Computed values

* CrB-type tantalum monoboride: LAK N(E) within ~0.4 eV of EF 0.194 states/eV per atom
* Mo3S3Br (R-3), neutral Br vacancy defect (Vac_Br), 28-atom cell: r²SCAN+SOC N(E) within ~0.4 eV of EF 0.558 states/eV per atom
* Ba8RhPtAg2 (P2/m), neutral Rh-on-Ag antisite, 24-atom cell: r2SCAN N(E) within ~0.4 eV of EF 0.594 states/eV per atom
* AgBa6N (R-3), neutral interstitial B atom (B_i), 32-atom cell: PBEsol N(E) within ~0.4 eV of EF 1.130 states/eV per atom
* Hf4C2AsS (P-6m2): HISS N(E) within ~0.4 eV of EF 0.264 states/eV per atom
* SnGa2Ti5 (Fmmm): r²SCAN+SOC N(E) within ~0.4 eV of EF 1.142 states/eV per atom
* Rh3W (C2/m): r2SCAN N(E) within ~0.4 eV of EF 0.688 states/eV per atom
* 1T'-TaTe2 (C2/m), La substituting for Ta (site 1 of 2), 1 in 9: TM N(E) within ~0.4 eV of EF 0.518 states/eV per atom
* AuBa2 (I4/mmm), neutral Ba interstitial (Ba_i), 27-atom cell: vdW-DF2 N(E) within ~0.4 eV of EF 0.982 states/eV per atom
* Y2BaS3 (P-3m1): BEEF-vdW N(E) within ~0.4 eV of EF 0.410 states/eV per atom
* AlNb14Ti (P4/mmm), neutral Nb vacancy defect (Vac_Nb) (site 4 of 5), 32-atom cell: PBEsol N(E) within ~0.4 eV of EF 1.076 states/eV per atom
* Pd13Te3 (Fd-3m), In substituting for Pd (next to 10 Pd and 4 Te), 1 in 26: r²SCAN+SOC N(E) within ~0.4 eV of EF 0.560 states/eV per atom